* FeAl$_6$ (Cmcm): r2SCAN net magnetization 0.00 μB per atom
* LiScGe$_2$O$_6$ (Pbca): r2SCAN net magnetization 0.00 μB per atom
* Pd$_5$ZnAl$_2$ (Pbam): r²SCAN+rVV10 net magnetization 0.00 μB per atom
* Mg8Pb (I4/mmm): vdW-DF3-opt2 net magnetization 0.00 μB per atom
* ordered AlSb$_{0.5}$P$_{0.5}$ (I-42d): r2SCAN net magnetization 0.00 μB per atom
* FePt2 (I4/mmm): r²SCAN+rVV10 net magnetization 1.30 μB per atom
* Ag2CO3 (P21/m): r²SCAN+rVV10 net magnetization 0.00 μB per atom
* BaIn$_2$As$_2$ (P2/m): r2SCAN net magnetization 0.00 μB per atom